Calculations on an O atom (bonded to C, and to Zr of the surface) of intact adsorbed MeCHO on hydroxyl-covered monoclinic ZrO₂(1̄11) with a bridging OH density of 4.5 × 10¹⁴ cm⁻² (adsorption density 0.75 nm⁻²) with r²SCAN on r²SCAN+rVV10 geometries (remark: a bond of the surface opens) yield a Bader effective charge of oxygen in the ground state of -1.27 e, a q_Bader(O) with the core hole (hole charge included) of -0.74 e and a Bader electrons gained by the adsorbate upon core-hole creation (overestimates the charge transfer) of 0.31.
Calculations on a surface O atom (bonded to 3 Hf; 3.2 Å below the adsorbate-free surface's top heavy atom) beside intact adsorbed SiH(NMe2)3 on fluorinated monoclinic HfO2(-111), with 18.3 F per nm² (coverage 0.76 per nm²) with r²SCAN on r²SCAN+rVV10 geometries (remark: the surface is metastable, as it has a lower form; a bond of the surface opens) yield a Bader effective charge of oxygen in the ground state of -1.27 e and a q_Bader(O) with the core hole (hole charge included) of -0.77 e.